Calculated properties

| formula | space group | case | functional | remark | result |
|---|---|---|---|---|---|
| CdCrTe2(010) | R3m, no. 160 | film thickness 4.5 Å | MACE-MPA-0 (machine-learned potential) | - | surface formation energy 0.20 J/m^2 |
| 1T-PtSSe | - | two-dimensional crystal, 1-layer-thick film | DFT-r2SCAN | doubtful | ionisation energy 6.64 eV |
| SnSi2C3 | Imm2 | B substituting for C (4-fold site), 1 in 15 | DFT (LDA) | - | calculated largest spacing between adjacent energy levels near the Fermi level 0.408 eV; calculated E_gap (HOMO-LUMO) 0.000 eV |
| MnVO4(001) | P21/c, no. 14 | film thickness 9.8 Å | DFT-PBE | - | electron work function 5.37 eV |